When C<sub>2</sub>H<sub>6</sub>* dissociation to 2 CH<sub>3</sub>* on Ru(10-15) is calculated with RPBE//rev-vdW-DF2, the energy of the activated complex relative to the reactant in the gas phase is 1.81 eV.
When the reaction Rh(C2H4)2(acac)* → Rh(C2H4)(acac)* + C2H4* on Rh(111) (acac: acetylacetonate) is calculated with RPBE//rev-vdW-DF2 (remark: it probably has a faster way to split; DFT didn't follow the whole path), the energy of the activated complex relative to the reactant in the gas phase is 0.98 eV.